Simulation summary

A neutral Nb-on-Cr antisite in Nb2CrMn (Fm-3m) (32-atom cell) was studied in SOGGA11, where its electronic DOS in a window of about ±0.4 eV centered on the Fermi energy equals 0.809 states/eV per atom.